MnPt7 [I4/mmm], +1.5% uniaxial strain along [110] | AM05 | DOS near EF (about ±0.2 eV) 1.153 states/eV per atom | degree of spin polarisation around EF 23.13 % | max. atomic spin moment ms 3.565 Bohr magnetons